Calculated properties

r2SCAN with a full core hole predicts that an O atom (neighbours Ga at 1.85 Å (which has 4 O), In at 2.16 Å (5 O), In at 2.24 Å (3 O); 3.08 Å from the defect) at an O vacancy (charge 0; the missing O was bonded to 3 In; nearest metals In at 1.6 Å, In at 2.2 Å, In at 2.6 Å, In at 2.8 Å and Ga at 3.0 Å) in a-InGaO (In:Ga = 3:1) (smeared by 1 eV, energy axis anchored to the peak position measured for ZnO) (remark: not checked against measurements; a learned potential made the glass) has a peak cross-section of the O K-edge absorption (1st of 3 peaks) of 0.99 Mb, a peak cross-section of the O K-edge absorption (2nd of 3 peaks) of 0.86 Mb and a peak cross-section of the O K-edge absorption (3rd of 3 peaks) of 0.38 Mb.

DFT-PBEsol predicts that Ge migration by the interstitial mechanism in rhombohedral LaAlO3 [R-3c] (path: the lowest for long-range travel along one line, charge +4) (remark: rough, as the host's stress is far from linear; a rival form or path lies close; not checked against measurements) has a lowest principal value of the saddle's elastic dipole less the ground state's orientation average (positive if it expands the crystal) of -4.2 eV, a middle principal value of the saddle's elastic dipole less the ground state's orientation average (positive if it expands the crystal) of -0.5 eV and a highest principal value of the saddle's elastic dipole less the ground state's orientation average (positive if it expands the crystal) of 19.0 eV.

RPBE//rev-vdW-DF2 gives the N2O* → NO* + N* step on iridium(111) carrying 2.5 preadsorbed N,N'-dimethylacetamidinate (Me-amd) ligands per nm² (1.61 nm² cell, Me-amd: N,N'-dimethylacetamidinate) (remark: the barrier may be too high, as the path starts above the reactants' lowest state; the clean surface's cell may differ in width) an energy of the transition state less that on the clean surface, both relative to the gas of 0.06 eV.

PBEsol on HSE06 geometries predicts that the (S(O)–C(O)) defect complex in beta-gallium(III) oxide [C2/m, monoclinic] (charge +1, spin 1/2, on the O site with 3 Ga at a mean 1.91 Å and the O site with 3 Ga at a mean 1.91 Å, about C1 symmetry, nucleus: Ga with 3 O at 1.80 to 1.82 Å and 1 S at 2.23 Å, 3.14 Å from the atom with the most spin) (remark: this charge is never the stable one; the isotropic part lacks core polarization) has an isotropic ⁶⁹Ga hyperfine coupling a of 37.4 MHz and an axial ⁶⁹Ga hyperfine coupling b (A∥ = a + 2b) of 3.38 MHz.

DFT-HSE06 predicts that the point defect Mn(Zn) in zinc oxide (charge 0, spin 5/2, about C3v symmetry, nucleus: O with 3 Zn at 1.96 to 1.97 Å and 1 Mn at 2.03 Å, 2.03 Å from the atom with the most spin, mean of 3 alike) has a net p spin on the atom (in its PAW sphere) of 0.036 electrons.

ωB97M-V/SMD//B3LYP-D4 predicts that the first intermediate in the aqueous cleavage of the Si-Sb bond of SiF3-SbH2 (a cluster model of antimony-doped silicon) by water (3 further explicit waters, in pure water, associative path; at this point: adduct) has a Si-Sb Wiberg bond order (bond to the leaving group) of 0.89, an intrinsic atomic orbital charge on the central Si of 1.64 e, an intrinsic atomic orbital charge on the leaving Sb of 0.10 e and a Si-O Wiberg bond order (new bond) of 0.66.

rev-vdW-DF2 gives the band of the torsion of CH3 bonded to N (the higher in wavenumber of 2 such; 6 modes per cell) at the reacting site after the step Ta(NMe2)5 → Ta(NMe2)4* + NMe2* on adsorbate-free Ru(0001) (cell covering 1.0 square nanometres) (remark: such values missed their lab check in r2SCAN+rVV10; the product may have lower forms) a harmonic wavenumber (intensity-weighted mean) of 374 cm-1.

DFT-r2SCAN predicts that TiO2 [I41/amd] (anatase structure, in tension along [100], other stresses relaxed) (remark: past the first instability in r2SCAN) has a strain energy (at 20% tensile strain) of 230.5 meV/atom, a strain energy (at 22.5% tensile strain) of 273.0 meV/atom, a strain energy (at 25% tensile strain) of 315.4 meV/atom and a strain energy (at 27.5% tensile strain) of 357.2 meV/atom.

RPBE on r2SCAN+rVV10 geometries predicts that one Re atom on free-standing monolayer GaS with one S vacancy in the upper face (remark: the same calculation in r2SCAN+rVV10 missed its lab check; the top is a crossing of two electronic states; the highest hop lies on one face, not in the crossing) has an energy relative to the free atom (at the transition state for passing through) of 0.23 eV and an energy relative to an adatom on the pristine sheet (at the transition state for passing through) of -0.02 eV.

r2SCAN on HSE06 geometries gives Ni on La's site in hexagonal La2O3 [P-3m1] (charge +1, spin 2, about Cs symmetry, nucleus: La with 7 O at 2.35 to 2.79 Å, 3.93 Å from the atom with the most spin, mean of 2 alike) (remark: hardly checked against measurements for such a metal; a lower, rearranged state exists; the isotropic part lacks core polarization) an isotropic ¹³⁹La hyperfine coupling a of 6.04 MHz and an axial ¹³⁹La hyperfine coupling b (A∥ = a + 2b) of 1.17 MHz.

r2SCAN on HSE06 geometries predicts that B on C's site next to Sn on C's site in C [Fd-3m] (charge 0, spin 1/2, about C3v symmetry, nucleus: C with 4 C at 1.52 to 1.55 Å, 5.47 Å from the atom with the most spin, mean of 3 alike) (remark: in a test radical the isotropic part was over 25% off the all-electron value) has an isotropic ¹³C hyperfine coupling a of 4.48 MHz and an axial ¹³C hyperfine coupling b (A∥ = a + 2b) of 0.91 MHz.

r2SCAN+rVV10 predicts that the band of the bend of CH bonded to two C (mixed with the C-C stretch of CH bonded to two C; the highest in wavenumber of 7 such; one mode per cell) at the reacting site after the step Si-H* + CoCp2 → Si-C5H5* + CoH(C5H5) on dimerized Si(100) slab (2×1 reconstruction, one terminal H per dimer atom) (cell covering 1.2 square nanometres) (remark: the product may have lower forms) has a harmonic wavenumber of 1407 cm-1 and a harmonic wavenumber with D in place of H of 1280 cm-1.

LAK on r2SCAN geometries gives an In atom (bonded to 5 O; 3.64 Å from the defect) at an O vacancy holding two H (charge 0; as two H on metals; the missing O was bonded to 1 In, 1 Ga and 2 Zn; nearest metals Ga at 1.6 Å, Zn at 1.9 Å, In at 2.5 Å, Zn at 2.7 Å and Zn at 3.4 Å) in a-InGaZnO (In:Ga:Zn = 4:2:3) (remark: such values missed their lab check, which had only other elements; a learned potential made the glass) a quadrupole coupling C_Q of ¹¹⁵In of 226 MHz.

r2SCAN ΔSCF gives a vanadium-on-Si substitution complexed with a Si-on-C antisite in 4H-silicon carbide (4H polytype, charge +1, on the C site with 4 Si at 1.89 Å and the Si site with 4 C at 1.88 to 1.89 Å, atom: Si with 3 Si at 2.20 Å and 1 V at 2.29 Å, part of the defect) (remark: such values missed their lab check; the frozen core may make Si's shifts 10 to 20% too large) a core-level Si 2p binding-energy shift (relative to the mean over Si's sites in the perfect crystal) of -2.47 eV, an initial-state part of the Si 2p shift (relative to the mean over Si's sites in the perfect crystal) of -1.94 eV and a final-state (screening) part of the Si 2p shift (relative to the mean over Si's sites in the perfect crystal) of -0.53 eV.

DFT-r2SCAN gives the (Si(Zr)–Ge(Zr)) defect complex in monoclinic zirconium dioxide (in the q = 0 charge state) a Bader charge of O (one atom 2.9 Å from the defect's centre, the higher in value of 2 sorts there) of -1.34 e, a Bader charge of O (one atom 3.2 Å from the defect's centre) of -1.30 e, a Bader charge of O (one atom 3.5 Å from the defect's centre, the lower in value of 2 sorts there) of -1.48 e, a Bader charge of O (one atom 3.5 Å from the defect's centre, the higher in value of 2 sorts there) of -1.29 e, a Bader charge of O (one atom 3.7 Å from the defect's centre) of -1.32 e and a Bader charge of Zr (one atom 4.1 Å from the defect's centre) of 2.66 e.

DFT-r2SCAN predicts that an O atom (bonded to 2 In and 1 Zn at 1.96 to 2.11 Å) in amorphous In-Ga-Zn oxide (In:Ga:Zn = 5:1:6) (defect-free, quenched sample 7) (remark: such values missed their lab check; a learned potential made the glass; the sign means little, as η is near 1) has a quadrupole coupling C_Q of ¹⁷O of -5.01 MHz and a field-gradient asymmetry η of 0.93.